First-principles data

* freestanding (001)-oriented HfO2 thin film 6 cation layers thick, cut from the ferroelectric orthorhombic Pca2_1 phase, polar axis c, 1×2 cell, with 2 × (OH⁻ added on the positive face and H⁺ added on the negative face), doped with 1 La for Hf and 1 F for O per 52 Å² cell, dopants in the outermost cation layer at the polarization's positive face: r²SCAN+rVV10 (remark: not checked against measurements; sensitive to the arrangement of H) change on doping in the vacuum-level step (polarization's positive face minus polarization's negative face) 0.04 eV
* freestanding (100)-oriented Hf0.5Zr0.5O2 thin film 6 cation layers thick, cut from the ferroelectric orthorhombic Pca2_1 phase, polar axis c, Hf and Zr in alternate planes, 1×2 cell, bare, doped with 2 La for Hf and 1 O vacancy per 51 Å² cell, dopants in the middle layers: LDA on r²SCAN+rVV10 geometries (remark: not checked against measurements; the doped film is only metastable; its sign can depend on which middle layer the dopants took) change on doping in the vacuum-level step (face with the higher vacuum level before doping minus face with the lower vacuum level before doping) -0.68 eV